Computed values

The band of the C-C stretch of CH3 bonded to C (the lower in wavenumber of 2 such; 3 modes per cell) at the reacting site after the step O-H* + Hf(OiPr)4 → O-Hf(OiPr)3* + iPrOH on α-cristobalite SiO2(101) surface with 4.9 single silanol groups per nm² (computational cell 1.6 nm² in area) was studied in r2SCAN+rVV10 (remark: such values missed their lab check in r2SCAN+rVV10; the product may have lower forms), where its intensity-weighted mean harmonic frequency equals 843 cm⁻¹ and its harmonic freq. (deuterated, H → D) equals 729 cm⁻¹. The band of the wag of AsH2 bonded to Si (mixed with the antisymmetric Si-C stretch of CH bonded to three Si; skeletal bend at CH bonded to three Si; one mode per cell) at the reacting site after the step AsH3(g) → AsH2* + H* (at the two atoms of one dimer (bare Si and bare C)) on clean Si(001)-2×1 (2.4 nm² cell) was studied in rev-vdW-DF2 (remark: the product may have lower forms; less sure, as it couples to atoms that were held), where its harmonic vibrational wavenumber ν̃ equals 568 cm⁻¹.